1. La/K co-doped perovskite SrHfO$_{3}$ (1 La_Sr + 1 K_Sr per 8 f.u.), lowest in energy of the configurations tested, no applied stress, space group Pm, referred to pseudocubic axes a ≤ b ≤ c: DFT (PBEsol) (remark: the same calculation in r2SCAN+rVV10 missed its lab check) frequency of the soft mode polarized along a 121 cm-1, soft-mode frequency along the b axis 197 cm-1, soft-mode frequency along the c axis 210 cm-1, fraction of the a-axis ionic permittivity due to the soft mode 0.12, relative contribution of the soft mode to the lattice dielectric constant along b 0.10, relative contribution of the soft mode to the lattice dielectric constant along c 0.16
2. alpha-quartz GeO2 in P3121, Al on Ge's site next to interstitial H, charge 0, C1 symmetry, atom: the defect's Al, with 4 O as neighbours: r2SCAN meta-GGA largest principal self-force constant with all other atoms frozen 36.5 eV/Å², middle eigenvalue of the on-site force-constant matrix with all other atoms held fixed 33.5 eV/Å², on-site force constant along the softest direction (all other atoms fixed) 15.7 eV/Å²
3. (0001)-oriented α-Al$_{2}$O$_{3}$ with a hydroxylated surface (15.3 bridging OH sites/nm²), band of the antisymmetric C-H stretch of CH3 bonded to C (mixed with the antisymmetric C-H stretch of CH2 bonded to C and Zn; 2 modes per cell) at the reacting site after the step O-SiMe3* + ZnEt2 → O-ZnEt* + SiMe3Et (earlier: SiMe3(NMe2) binds at O-H and loses NMe2 as HNMe2), in-plane cell area of 1.4 nm²: rev-vdW-DF2 (remark: not checked against measurements; the product may have lower forms) out-of-plane IR intensity per cell 58 km/mol
4. α-cristobalite SiO$_{2}$(101) terminated by 4.9 non-geminal single silanol groups per nm², reaction O-Ni(EtCp)* + H2O → O-Ni(OH)* + EtCpH (co-reactant's ligand exchange; following O-H* + Ni(EtCp)2 → O-Ni(EtCp)* + EtCpH; the grafted Ni is bonded to one O and one OH of the surface), A = 1.63 nm² per surface cell: transition-state theory on ωB97M-V//r²SCAN+rVV10 (remark: r2SCAN+rVV10 missed its lab check on barriers; a lower path may exist; the products lie above the transition state) base-10 logarithm of the rate constant (s⁻¹) at 300 °C, with the adsorbed state as the initial state 2.1, base-10 logarithm of the rate constant (s⁻¹) at 400 °C, with the adsorbed state as the initial state 3.6
5. bare Al(111), ordered monolayer of the sulfonic acid C12H26O3S (R-SO3H → RSO3* + ½ H2, R = dodecyl), 4.84 molecules per nm², 1 per cell: r²SCAN+rVV10 on rev-vdW-DF2 geometries (remark: this kind of calculation missed its lab check; such changes were mostly too negative; a thicker slab binds a little more weakly) WF shift vs. uncoated substrate -2.11 eV
6. amorphous In-Ga-Zn oxide (In:Ga:Zn = 1:1:4), O atom (bonded to 2 In and 2 Zn; to 2 In and 1 Zn without the defect; 3.46 Å from the defect) at an O vacancy with one H 3.8 Å away (charge -1; as H on metal; the missing O was bonded to 1 In, 1 Ga and 2 Zn; the metals nearest to the vacant site are Zn at 1.6 Å, In at 1.6 Å, Zn at 2.1 Å, Zn at 2.4 Å and Ga at 2.9 Å): r2SCAN meta-GGA (remark: such values missed their lab check; a learned potential made the glass; it may ionize in a larger cell; metals trap two of the electrons, and in HSE06 such forms are almost never as stable as charge +1; the sign means little, as η is near 1) ¹⁷O quadrupolar coupling constant C_Q 1.42 MHz, asymmetry parameter of the nuclear quadrupole interaction 0.95
7. gaseous Sc(vinyl)3, name: trivinylscandium: ωB97X-D3(BJ) zero-point energy E$_{ZP}$ 3.337 eV
8. Co at the Σ9 (114)[1-10] symmetric tilt grain boundary in fcc Ir, one solute atom per 1.25 nm²: r2SCAN meta-GGA (remark: this method missed its lab check) segregation energy at the most stable site, relative to a substitutional site in bulk Ir (negative = favorable segregation) -0.22 eV
9. 4H-SiC in P63mc, Mg on Si's site next to interstitial F, 4H polytype, charge -1, C1 but nearly Cs symmetry, local vibrational mode: the 3rd highest of 6 found about its light atoms, mostly of atoms other than the defect's F and Mg: r2SCAN meta-GGA (remark: the structure changed as it relaxed; further local modes may be missing; may lie within the host's longitudinal optical band) ν$_{harm}$ 979 cm-1
10. a single Al adatom at a close-packed step of Ag(100): RPBE (remark: the same calculation in r2SCAN+rVV10 missed its lab check on metal adatoms) adsorption energy of the adatom attached to the step from the lower terrace, free-atom reference (negative = bound) -2.852 eV
11. orthorhombic ZrSi$_{2}$ (zirconium disilicide) in Cmcm, V_Zr–B complex, B next to 3 Si and 1 Zr, displaced Si neighbours, energy includes creating the vacancy, B$_{2}$H$_{6}$ precursor with H$_{2}$ by-product as B source, removed Zr to pure Zr: RPBE on rescaled r²SCAN geometries (remark: not checked against measurements) energy of solution ΔE$_{sol}$ (ZPE not included) 4.39 eV, solution energy including r2SCAN zero-point energy 4.05 eV
12. amorphous indium-gallium oxide (1:5 In:Ga), O atom (bonded to 1 In and 2 Ga; 3.31 Å from the defect) at an O vacancy with one H 2.8 Å away (charge -1; as H on metal; the missing O was bonded to 3 Ga; the metals nearest to the vacant site are Ga at 1.5 Å, Ga at 1.7 Å, Ga at 2.2 Å, Ga at 3.2 Å and Ga at 3.3 Å): r2SCAN meta-GGA (remark: not checked against measurements; a learned potential made the glass; metals trap two of the electrons, and in HSE06 such forms are almost never as stable as charge +1; without the cell's charged background, about 0.2 eV higher per unit of positive charge; with the core hole its sign may differ) initial-state contribution to the O 1s binding energy shift from the average over O atoms in the defect-free film 0.25 eV, defect-induced initial-state shift in the O 1s binding energy of the same atom -0.04 eV